With RPBE//rev-vdW-DF2, we obtain for HCOOH adsorbed on Ru(0001) precovered with 1.3 chd per nm² (1.59 nm² cell, chd: 1,3-cyclohexadiene) (remark: the same calculation in rev-vdW-DF2 missed its lab check on clean surfaces; the search may have missed a lower arrangement of the layer) an E_ads (negative if bound) of -0.01 eV.
With r2SCAN+rVV10//rev-vdW-DF2, we obtain for Mo(acac)3 adsorbed on Mo(110) precovered with 6.8 NH per nm² (1.75 nm² cell, acac: acetylacetonate) (remark: the same calculation in rev-vdW-DF2 missed its lab check on clean surfaces) an E_ads (negative if bound) of -4.27 eV and a ΔE_ads relative to the clean surface (positive = weaker adsorption) of 3.02 eV.
With r2SCAN+rVV10//rev-vdW-DF2, we obtain for SiCl2F2* on CsCl-structured RuSi(110), Ru/Si-terminated, precovered with 12.3 F nm⁻² (A = 0.97 nm²) (remark: the same calculation in rev-vdW-DF2 missed its lab check on clean surfaces; the surface itself rearranges; the layer rearranges into a lower form than its reference; the layer has a lower arrangement that the search missed; may include a further rebuilding of the surface) an E_ads (negative if bound) of -0.54 eV and a ΔE_ads relative to the clean surface (positive = weaker adsorption) of -0.12 eV.
With rev-vdW-DF2, we obtain for Ni(dmap)2 adsorbed on Al/Ni-terminated NiAl(110) precovered with 7.3 CH3 per nm² (1.64 nm² cell, dmap: 1-dimethylamino-2-propoxide) (remark: this method missed its lab check on clean surfaces) an E_ads (negative if bound) of -0.79 eV.
Calculations on O3 adsorbed on CH2CHCH2-precovered Ir(111) with 2.9 CH2CHCH2 per nm² (A = 1.03 nm²) with rev-vdW-DF2 (remark: this method missed its lab check on clean surfaces; an adsorbed state may be short-lived; it may split as it lands) yield an E_ads (negative if bound) of -2.97 eV.
Calculations on CoCp(CO)2 adsorbed on bare monoclinic HfO2(001) (coverage 0.95 per nm², intact) with rev-vdW-DF2//r2SCAN+rVV10 (remark: not checked against measurements; the surface is metastable, as it has a lower form; a bond of the surface opens) yield an adsorption energy E_ads (negative = exothermic) of -1.89 eV.
With HSE06-D3//r2SCAN+rVV10, we obtain for W(CO)6 adsorbed on Si(111) with monolayer CH3 termination of the top Si atoms (undissociated, 0.87 molecules/nm²) (remark: not checked against measurements) an adsorption energy E_ads (negative = exothermic) of -0.38 eV.
With r2SCAN+rVV10, we obtain for CH4 adsorbed on Ge(111), with one H on each top Ge atom (coverage 0.80 per nm², intact) (remark: not checked against measurements) an adsorption energy E_ads (negative = exothermic) of -0.09 eV.
Calculations on O2 on an initially clean (100) surface of TaC (undissociated, 0.78 molecules/nm²) with rev-vdW-DF2 (remark: the same calculation in r2SCAN+rVV10 missed its lab check; at best metastable, as a reacted form is lower in r2SCAN+rVV10) yield an adsorption energy E_ads (negative = exothermic) of -2.92 eV.
With rev-vdW-DF2//r2SCAN+rVV10, we obtain for acetic acid adsorbed on AlN(10-10), with one F on each top Al and one H on each top N (undissociated, 1.08 molecules/nm²) (remark: not checked against measurements) an adsorption energy E_ads (negative = exothermic) of -0.79 eV.
Calculations on H2 adsorbed on silicon-terminated NiSi2(111) after deposition of 13.0 at./nm² of silicon (A = 1.15 nm²) with rev-vdW-DF2 (remark: this method missed its lab check on clean surfaces) yield an E_ads (negative if bound) of -0.08 eV and a ΔE_ads relative to the clean surface (positive = weaker adsorption) of -0.03 eV.
Calculations on SiH2Cl2 adsorbed on Si-terminated CoSi2(111) precovered with 3.4 ethylcyclopentadienyl (EtCp) per nm² (A = 1.49 nm²) with r2SCAN+rVV10//rev-vdW-DF2 (remark: the same calculation in rev-vdW-DF2 missed its lab check on clean surfaces; the layer has a lower arrangement that the search missed) yield an E_ads (negative if bound) of -0.41 eV.
Calculations on Ta(NMe2)5 adsorbed on α-cristobalite SiO2(101) with 4.9 F per nm² (undissociated, 0.61 molecules/nm²) with ωB97M-V//r2SCAN+rVV10 (remark: not checked against measurements) yield an adsorption energy E_ads (negative = exothermic) of -0.71 eV.
With RPBE//rev-vdW-DF2, we obtain for Al(CH3)2F adsorbed on Pt(111) (remark: the same calculation in rev-vdW-DF2 missed its lab check; a bond is so stretched that an adsorbate may be little more than its pieces) an E_ads (negative if bound) of -1.09 eV and a ΔE_form (ref. Al(s), CH4(g), HF(g), H2(g)) of -1.06 eV.
With RPBE//rev-vdW-DF2, we obtain for atomic Cl adsorbed on Al-terminated Al3Ta(110) precovered with 17.2 Al per nm² (1.4 nm² cell) (remark: the same calculation in rev-vdW-DF2 missed its lab check on clean surfaces) an E_ads (negative if bound) of -3.30 eV and a ΔE_ads relative to the clean surface (positive = weaker adsorption) of 0.24 eV.
With RPBE-D3//r2SCAN+rVV10, we obtain for MoCl5 on pristine cubic (bixbyite) In2O3(111) (undissociated, 0.56 molecules/nm²) (remark: not checked against measurements; partly dissociated, with a bond stretched by over 18%; at best metastable, as a reacted form is lower in r2SCAN+rVV10; a bond of the surface opens) an adsorption energy E_ads (negative = exothermic) of -2.54 eV.
Calculations on MoCl5 adsorbed on amorphous Al2O3 with 7.2 F per nm² (coverage 0.90 per nm², intact) with rev-vdW-DF2//r2SCAN+rVV10 (remark: not checked against measurements; one small patch, and a learned potential made the glass; the surface is metastable, as it has a lower form; at best metastable, as a reacted form is lower in r2SCAN+rVV10) yield an adsorption energy E_ads (negative = exothermic) of -1.24 eV.
With rev-vdW-DF2, we obtain for SiH2I2 adsorbed on Ni-terminated δ-Ni2Si(100) (axes b < a < c) precovered with 22.9 Ni per nm² (A = 1.05 nm²) (remark: this method missed its lab check on clean surfaces; it may split as it lands) an E_ads (negative if bound) of -1.60 eV.
Calculations on BCl3 adsorbed on the clean m-WO3(001) surface (undissociated, 0.92 molecules/nm²) with RPBE-D3//r2SCAN+rVV10 (remark: not checked against measurements) yield an adsorption energy E_ads (negative = exothermic) of -0.40 eV.
Calculations on MoF6 adsorbed on GaN(0001), with OH on three in four of the top Ga atoms and H2O on the rest (coverage 0.95 per nm², intact) with rev-vdW-DF2//r2SCAN+rVV10 (remark: not checked against measurements; partly dissociated, with a bond stretched by over 18%; the slab has an unscreened polarization field; the surface is metastable, as it has a lower form; at best metastable, as a reacted form is lower in r2SCAN+rVV10; a bond of the surface opens) yield an adsorption energy E_ads (negative = exothermic) of -0.96 eV.
With RPBE-D3//r2SCAN+rVV10, we obtain for GeH4 on a Si0.5Ge0.5(100) slab with Si-bound OH and Ge-bound H on each dimer, on alternating sides of the row (undissociated, 0.82 molecules/nm²) (remark: not checked against measurements; one random arrangement of the alloy) an adsorption energy E_ads (negative = exothermic) of -0.23 eV.
With r2SCAN+rVV10, we obtain for HNMe2 adsorbed on bare monoclinic ZrO2(001) (undissociated, 0.93 molecules/nm²) (remark: the surface is metastable, as it has a lower form) an adsorption energy E_ads (negative = exothermic) of -1.61 eV.
With r2SCAN+rVV10, we obtain for CF2 on (111)-oriented diamond with a single hydrogen atom bonded to every surface carbon (undissociated, 1.14 molecules/nm²) (remark: not checked against measurements) an adsorption energy E_ads (negative = exothermic) of -0.17 eV.
Calculations on SiMe3(NMe2) adsorbed on bare rutile GeO2(110) (coverage 0.93 per nm², intact) with RPBE-D3//r2SCAN+rVV10 (remark: not checked against measurements; depends on the slab's thickness; at best metastable, as a reacted form is lower in r2SCAN+rVV10) yield an adsorption energy E_ads (negative = exothermic) of -0.93 eV.
With rev-vdW-DF2, we obtain for InMe3 adsorbed on TiN(111), with a full layer of F in the places of the next N (undissociated, 1.08 molecules/nm²) (remark: not checked against measurements; an idealized termination) an adsorption energy E_ads (negative = exothermic) of -0.42 eV.
Calculations on atomic I on tetragonal-phase MoSi2(112), Si termination, precovered by 4.0 N(CH3)2 groups per nm² (A = 1.24 nm²) with r2SCAN+rVV10//rev-vdW-DF2 (remark: the same calculation in rev-vdW-DF2 missed its lab check on clean surfaces) yield an E_ads (negative if bound) of -2.52 eV and a ΔE_ads relative to the clean surface (positive = weaker adsorption) of 0.27 eV.
Calculations on H2 adsorbed on 4H-SiC(0001), with one H on each top Si atom (coverage 1.02 per nm², intact) with HSE06-D3//r2SCAN+rVV10 (remark: not checked against measurements) yield an adsorption energy E_ads (negative = exothermic) of -0.05 eV.
Calculations on SiH3Cl adsorbed on Si-terminated tetragonal WSi2(112) precovered with 6.4 Br per nm² (1.24 nm² cell) with optB88-vdW//rev-vdW-DF2 (remark: the same calculation in rev-vdW-DF2 missed its lab check on clean surfaces; the surface itself rearranges; the layer has a lower arrangement that the search missed) yield an E_ads (negative if bound) of -0.45 eV and a ΔE_ads relative to the clean surface (positive = weaker adsorption) of -0.06 eV.
With optB88-vdW//rev-vdW-DF2, we obtain for O3 on Rh(211) at an initial Cp coverage of 1.7 nm⁻² (A = 1.78 nm²) (remark: the same calculation in rev-vdW-DF2 missed its lab check on clean surfaces; an adsorbed state may be short-lived; it may split as it lands; the search may have missed a lower arrangement of the layer) an E_ads (negative if bound) of -3.35 eV.
With optB88-vdW//rev-vdW-DF2, we obtain for SiH3CH3 on Co/Si-terminated CoSi(100) with 20.5 preadsorbed Co atoms/nm² (A = 1.17 nm²) (remark: the same calculation in rev-vdW-DF2 missed its lab check on clean surfaces; a pose with a barely broken bond is lower; an adsorbed state may be short-lived; it may split as it lands) an E_ads (negative if bound) of -1.71 eV.
With vdW-DF2, we obtain for adsorbed acetic acid on the bare (111) surface of gold (undissociated, 0.86 molecules/nm²) (remark: the same calculation in r2SCAN+rVV10 missed its lab check; the real surface's reconstruction is left out) an adsorption energy E_ads (negative = exothermic) of -0.33 eV.
With r2SCAN+rVV10, we obtain for HNMe2 adsorbed on a free monolayer of MoSe2 (coverage 0.66 per nm², intact) (remark: not checked against measurements) an adsorption energy E_ads (negative = exothermic) of -0.38 eV.